Simulation summary

Compound & Symmetry & Functional & Result \\
\hline
ZrMnP & Pnma & r2SCAN meta-GGA & ρ 6.62 g/cm3; energy relative to the most stable decomposition products -58 meV atom⁻¹; cohesive energy 5.20 eV per atom; density of states at the Fermi level 0.27 per eV per atom \\
cubic Cs3Re3S4I4 & Fm-3m & HSE06 hybrid DFT & calculated VBM–CBM gap 3.28 eV \\